formula	system	functional	work function [eV]	expt.
fcc Cu	(111) face, 8.2 Å film	LDA	5.2	work function 4.94 eV (fcc, single crystal, (111) face, photoemission)